Computed values

[r²SCAN] Hf3Ni5(310) surface (Cmcm), NM calculation: WF = 4.09 eV
[r²SCAN] Ti4TaGe3(10-12) surface (P-31m): WF = 4.21 eV
[r²SCAN] Th2Ni5B4(001) surface (C2/m), NM calculation: WF = 2.90 eV
[DFT-LDA] NiAuSn2(10-10) surface (P-3m1), NM calculation: WF = 4.61 eV
[GGA-PBEsol] Mg3In2Ge3(100) surface (Pnma): WF = 3.86 eV
[r²SCAN] TiMo7(312) surface (P4/mmm): WF = 3.96 eV
[r²SCAN] Ca3Ni2Ga9(123) surface (Immm), NM calculation: WF = 3.82 eV
[r²SCAN] ordered Sc3.5In1.5N(001) surface (I4/mmm): WF = 3.62 eV
[r²SCAN] Li4Pr3Ge4(011) surface (Immm): WF = 3.17 eV
[r²SCAN] CsCl-type IrGa(210) surface: WF = 4.73 eV
[r²SCAN] Y3In5(112) surface (Cmcm): WF = 4.01 eV
[r²SCAN] ThGa2 (I41/amd), (110) surface: WF = 3.80 eV
[r²SCAN] W (Im-3m), (110) surface: WF = 4.87 eV; vs measured: work function = 5.25 eV (bcc, single crystal, (110) face, field emission retarding potential)
[r²SCAN] ε-NiIn(30-31) surface (P6/mmm), NM calculation: WF = 4.31 eV
[r²SCAN] C14 Mo2Co3Si(10-10) surface: WF = 4.68 eV
[r²SCAN] rhombohedral tetraaluminium tricarbide(10-10) surface (R-3m): WF = 4.85 eV